The model's only Ga atom bonded to three N and one H in the Al0.25Ga0.75N in a stack of Al₂O₃ on (0001) Al₀.₂₅Ga₀.₇₅N was studied in PBEsol on HSE06 geometries (remark: atoms' shifts narrowly missed their lab check; one small model of the interface; the glass has partly ordered), where its initial-state Ga 2p binding-energy shift (relative to the mean line inside the Al0.25Ga0.75N) equals -0.18 eV.
Within PBEsol on HSE06 geometries, the model's only Ga atom bonded to three O and two As in the GaAs in a stack of Al₂O₃/Ga-terminated GaAs(001) (remark: atoms' shifts narrowly missed their lab check; one small model of the interface) is found to have an initial-state Ga 2p binding-energy shift (relative to the mean line inside the GaAs) of -0.39 eV.